DFT results

Calculations on Cu3In2GaSe6 (space group P-4m2) with PBE yield a calculated E_gap of 0.00 eV.
With PBE, we obtain for LiF2H (space group R-3m) (biaxial ε∥ = -1%, (0001) plane) a calculated E_gap of 8.14 eV.